{"formula": "Ti₅Ru", "sg": "P6₃/mmc, #194", "case": "(10-10) facet, 14.1 Å film", "xc": "r2SCAN-L", "workfunction [eV]": 3.80}
{"formula": "Pt₃Ni₂Al₃", "sg": "P4mm, #99", "xc": "PET-OMat-S (machine-learned potential)", "average volume per atom [Å³ per atom]": 14.0}
{"formula": "Bi₃InSe₆", "sg": "Cmc2₁, #36", "case": "tin dopant on an indium site, 1 in 4", "xc": "DFT (LDA)", "remark": "doubtful: it includes the strain energy of another functional's geometry", "energy of substitution [eV]": 0.84}
{"formula": "PdTa₂S₄Te₂", "sg": "C2/m, #12", "xc": "r2SCAN+D3(BJ)", "electronic DOS in a window of about ±0.4 eV centered on the Fermi energy [states/eV per atom]": 0.194}
{"formula": "Cr₃GaC₂", "sg": "P6₃/mmc, #194", "case": "neutral gallium-on-chromium antisite (6-fold site), 48-atom cell", "xc": "DFT (PBEsol)", "electronic DOS in a window of about ±0.4 eV centered on the Fermi energy [states/eV per atom]": 0.908, "near-EF spin polarization [%]": 9.00, "total spin moment per cell [μB]": 12.12, "largest local magnetic moment (spin contribution) [μB]": 0.845}
{"formula": "Ga₂Al₂NP₃", "sg": "R3m, #160", "xc": "HISS", "CBM effective mass [m_e]": 0.20}
{"formula": "Ti12AgIn3", "sg": "P4/mmm", "case": "Cd substituting for In (site 2 of 2), 1 in 6", "xc": "DFT (PBEsol)", "energy of substitution [eV]": 0.66}
{"formula": "La₂CoAg", "sg": "P2₁/m, #11", "case": "(010) facet, 4.5 Å film", "xc": "DFT (PBEsol)", "workfunction [eV]": 2.74}